At the r2SCAN level, the V_Ta–F complex in Ta₂C (space group No. 164) (F next to 3 Ta) shows a smallest ħω of the three localized F modes in a rigid host lattice of 42 meV, an intermediate ħω of the three localized F modes in a rigid host lattice of 42 meV and a highest vibrational mode energy ħω of F (host atoms fixed) of 44 meV.